Calculated properties

The reaction C2F3O2* + H2 → CF3COOH + H* at a full inhibitor layer of CF3COOH (bound by CF3COOH + OH* → C2O2F3* + H2O; 3.6 per nm²) on a-Al2O3 (7.2 OH/nm²) (at a gas pressure of 10 Pa, in a 1.11 nm² simulation cell) was studied in transition-state theory on rev-vdW-DF2//r2SCAN+rVV10 (remark: r2SCAN+rVV10 missed its lab check on layers' densities and losses; one patch of a glass that a learned potential made; the loss may only thin the layer; the slab has a lower form), where its log10 of the net rate per site in s⁻¹ at 150 °C, ignoring competing reactions equals -20.1, its log10 of the net rate per site in s⁻¹ at 250 °C, ignoring competing reactions equals -15.7, its log10 of the net rate per site in s⁻¹ at 350 °C, ignoring competing reactions equals -12.8 and its log10 of the net rate per site in s⁻¹ at 450 °C, ignoring competing reactions equals -10.6.
Within transition-state theory on optB88-vdW//r2SCAN+rVV10, HfCl4 adsorbed on a full inhibitor layer of 1-hexyne (bound by BuCCH → C6H9* + ½ H2; 6.1 per nm²), less one molecule per cell, on bare copper(111) (at a gas pressure of 10 Pa, in a 1.48 nm² simulation cell) (remark: not checked against measurements; the adsorbed precursor has a lower state, perhaps behind a barrier; with estimated vibrations) is found to have a log10 of the equilibrium site occupancy (fraction of sites) by the intact molecule at 250 °C, neglecting reactions of -6.9.
Within r2SCAN, an H atom (of a hydroxyl; nearest O at 0.999 and 1.58 Å; its O has Zn at 1.98 Å (which has 5 O), In at 2.24 Å (5 O)) at interstitial H (charge -1; as a hydroxyl; nearest metals Zn at 2.4 Å, Zn at 2.4 Å, Zn at 2.5 Å, In at 2.7 Å and In at 3.0 Å) in amorphous In-Zn oxide (In:Zn = 1:1) (remark: such values missed their lab check, which had only other elements; a learned potential made the glass; it may ionize in a larger cell; metals trap two of the electrons, and in HSE06 such forms are almost never as stable as charge +1) is found to have a C_Q (e²qQ/h) of ²H of 0.191 MHz and an asymmetry parameter of the nuclear quadrupole interaction of 0.09.
Within PBE0-D3(BJ)/SMD//B3LYP-D4, SiF3–OSiH3 + H2O (aqueous Si–O cleavage assisted by H2SO4, SiO2 cluster model) (3 extra explicit H2O, [preassociated etchant] = 1 M, associative mechanism) (remark: this method missed its lab check) is found to have a ΔG of the reactant complex vs. separated reactants (25 °C) of 30.7 kJ mol⁻¹, a ΔG_TS1 relative to the sum of the isolated reactants (Si–O bond making, T = 25 °C) of 50.7 kJ mol⁻¹, a ΔG(INT1, adduct) at 25 °C relative to separated reactants of 30.1 kJ mol⁻¹, a ΔG(IM2) relative to isolated reactants (adduct, T = 25 °C) of 40.9 kJ mol⁻¹, a ΔG(TS3, H transfer) vs. separated reactants at 25 °C of 45.2 kJ mol⁻¹ and a G_rel of the 3rd intermediate (adduct, T = 25 °C, zero at isolated reactants) of 39.2 kJ mol⁻¹.